Compound & Symmetry & System & Method & Remark & Result \\
\hline
wurtzite GaN & P63mc & B on Ga's site next to a vacancy of Ga, in its lowest form at each charge & HSE06 & not checked against measurements & E_f(strained) − E_f(unstrained) for q = -2 at EF = E_VBM, hydrostatic ΔV/V0 = -1.5% -184 meV; E_f(strained) − E_f(unstrained) for q = -2 at EF = E_VBM, hydrostatic ΔV/V0 = +1.5% 160 meV; ΔE_form (-2% biaxial strain, (001) plane, q = -2, EF at VBM) -523 meV; ΔE_form (+2% biaxial strain, (001) plane, q = -2, EF at VBM) 43 meV; formation energy at -1% strain under [100] uniaxial stress relative to the unstrained crystal, charge state -2, energetically most favourable orientation, Fermi level at the valence band maximum -175 meV; formation energy at +1% strain under [100] uniaxial stress relative to the unstrained crystal, charge state -2, energetically most favourable orientation, Fermi level at the valence band maximum -43 meV \\
β-Ga₂O₃ & C2/m, no. 12 & gallium-site zinc complexed with gallium-site calcium, lowest-energy structure taken separately for each charge & HSE06 & the supercell may bias an open shell's anisotropy; not checked against measurements & E_f(strained) − E_f(unstrained) for q = -1 at EF = E_VBM, hydrostatic ΔV/V0 = -1.5% 270 meV; E_f(strained) − E_f(unstrained) for q = -1 at EF = E_VBM, hydrostatic ΔV/V0 = +1.5% -271 meV; ΔE_form (-2% biaxial strain, (001) plane, q = -1, EF at VBM) 558 meV; ΔE_form (+2% biaxial strain, (001) plane, q = -1, EF at VBM) -768 meV; formation energy change ΔE_form at the VBM for defect charge -1 (uniaxial stress ∥ [100], -1% strain) 74 meV; formation energy change ΔE_form at the VBM for defect charge -1 (uniaxial stress ∥ [100], +1% strain) -82 meV \\
rutile SnO₂ & - & tin-site antimony complexed with tin-site gallium, lowest-energy structure taken separately for each charge & HSE06 & not checked against measurements & ΔEf (q = 0) at a hydrostatic volume change ΔV/V0 = -1.5% -145 meV; ΔEf (q = 0) at a hydrostatic volume change ΔV/V0 = +1.5% 135 meV; formation energy at -2% (001) biaxial strain relative to the unstrained crystal, q = 0 -202 meV; formation energy at +2% (001) biaxial strain relative to the unstrained crystal, q = 0 137 meV; strain-induced shift in formation energy for charge state q = 0, uniaxial stress along [100], ε = -1% -18 meV; strain-induced shift in formation energy for charge state q = 0, uniaxial stress along [100], ε = +1% 18 meV \\
Ge & - & substitutional bismuth complexed with substitutional arsenic, lowest-energy structure taken separately for each charge & HSE06 & - & ΔEf (q = 0) at a hydrostatic volume change ΔV/V0 = -1.5% 110 meV; ΔEf (q = 0) at a hydrostatic volume change ΔV/V0 = +1.5% -109 meV; formation energy relative to the unstrained crystal at -2% biaxial strain in the (001) plane, most stable orientation, defect charge 0 172 meV; formation energy relative to the unstrained crystal at +2% biaxial strain in the (001) plane, most stable orientation, defect charge 0 -208 meV; ΔE_form (-1% strain, uniaxial stress ∥ [110], q = 0, most stable orientation) 28 meV; ΔE_form (+1% strain, uniaxial stress ∥ [110], q = 0, most stable orientation) -65 meV \\